Simulation summary

With RPBE, we obtain for Mo transport along the coincidence interface of Ru(0001) with TiN(111), N-terminated (commensurate 16:13 interface supercell, rotated 13.9°, TiN strained 0.3%/0.3%) (remark: the same calculation in r2SCAN missed its lab check; an idealized interface) a migration energy of the Mo–vacancy pair on Ru sites along [2-1-10] of 2.40 eV and a migration energy of the Mo–vacancy pair on Ru sites along [01-10] of 2.40 eV.